Simulation summary

DFT-r2SCAN gives tetragonal Cs8Cu2K2O4STe (I4/mmm) an energy of mixing from Cs4KCuO2Te and Cs4KCuO2S in the P4/mmm structure of -0.854 meV/atom.